formula  symmetry  system  functional  remark  result
AlMn<sub>3</sub>Ta<sub>2</sub>  P4/mmm, tetragonal  -1.2% biaxial strain in the (110) plane  MACE-MPA-0 (machine-learned potential)  -  E<sub>strain</sub> 4.878 meV atom⁻¹; mean in-plane stress (negative in compression) -4.824 GPa
Cu<sub>2</sub>Al<sub>2</sub>Rh  P4/m, tetragonal  -1.5% biaxial strain in the (001) plane  mBEEF  doubtful: it relaxed to a cell whose proportions differ from the given one's by over 8%  atomic volume 13 Å³/atom
Pb5CdSe3Te3  P3m1  -  MACE-MPA-0 (machine-learned potential)  -  atomic volume 32 Å³/atom
NiTiGe half-Heusler  -  +1.6% uniaxial strain along [111]  HSE06  -  calculated electronic band gap 0.8 eV